When AuBiSe$_{2}$ (P3m1, trigonal) is calculated with MACE-MPA-0 (machine-learned potential) (remark: without LO-TO splitting), the highest phonon wavenumber at q = 0 (without LO–TO splitting) is 137 cm-1. We ran DFT (LDA) on Ga$_{2}$AlAs$_{3}$ (P3m1, trigonal) (in the unit cell of Ga$_{2}$AlP$_{3}$) (remark: without LO-TO splitting) and found that its highest phonon wavenumber at q = 0 (without LO–TO splitting) is 423 cm-1. We ran PET-MAD-S 1.6+D3(BJ) (machine-learned potential) on CsYF4 (R-3m) (remark: without LO-TO splitting) and found that its highest phonon wavenumber at q = 0 (without LO–TO splitting) is 472 cm-1. We ran PET-OMAD-S (machine-learned potential) on ordered AlP$_{0.75}$As$_{0.25}$ (R3m, rhombohedral) (remark: without LO-TO splitting) and found that its highest phonon wavenumber at q = 0 (without LO–TO splitting) is 450 cm-1. We ran r²SCAN+D3(BJ)-ATM on In$_{3}$GaAs$_{3}$Sb (Amm2, orthorhombic) (remark: without LO-TO splitting) and found that its highest phonon wavenumber at q = 0 (without LO–TO splitting) is 220 cm-1. When Ge2Si (I-4m2) (+1% biaxial strain in the (001) plane) is calculated with MACE-MPA-0 (machine-learned potential) (remark: without LO-TO splitting), the highest phonon wavenumber at q = 0 (without LO–TO splitting) is 329 cm-1. We ran MACE-MPA-0 (machine-learned potential) on ScAlO3 (R3c) (at 6 GPa) (remark: without LO-TO splitting) and found that its highest phonon wavenumber at q = 0 (without LO–TO splitting) is 728 cm-1. When V2FeSi (Fm-3m) is calculated with PET-OMat-S (machine-learned potential) (remark: not the ground state; without LO-TO splitting), the highest phonon wavenumber at q = 0 (without LO–TO splitting) is 354 cm-1.